Computed values

When Cl_O in a-InGaZnO4 (cooling rate 270 K/ps) (mean over sites) is calculated with DD-PBE0 (remark: a learned potential made the glass; not checked against measurements; a lower hop is often missed; one hop doesn't show how mobile it is; the sites that gave a value needn't be typical), the lowest barrier to a single site-to-site hop of Cl, q = +1 is 1.81 eV.
When fluorine incorporated in place of oxygen in an amorphous Ga-Zn-O network (Ga-to-Zn ratio of 1 to 2) (mean over sites) is calculated with DFT-HSE06 (remark: a learned potential made the glass; not checked against measurements; a lower hop is often missed; one hop doesn't show how mobile it is; the sites that gave a value needn't be typical), the lowest barrier to a single site-to-site hop of F, q = +1 is 1.74 eV.
When chlorine incorporated in place of oxygen in an amorphous oxide of In, Ga and Zn in the atomic ratio 1:3:2 (mean over sites) is calculated with DD-PBE0 (remark: a learned potential made the glass; not checked against measurements; a lower hop is often missed; one hop doesn't show how mobile it is), the lowest barrier to a single site-to-site hop of Cl, q = +1 is 1.43 eV.
When oxygen interstitial (O_i) in a-In-Ga-Zn-O with In:Ga:Zn = 1:1:4 (mean over sites) is calculated with DD-PBE0 (remark: a learned potential made the glass; not checked against measurements; it may sooner change its charge at some sites; a lower hop is often missed), the lowest single-hop barrier (charge -2, the spare oxide ion moves on) is 0.70 eV.
When chlorine interstitial (Cl_i) in a-In-Ga-Zn-O with In:Ga:Zn = 1:4:1 (mean over sites) is calculated with HISS (remark: a learned potential made the glass; not checked against measurements; a lower hop is often missed; one hop doesn't show how mobile it is), the lowest barrier to a single site-to-site hop of Cl, q = -1 is 1.64 eV.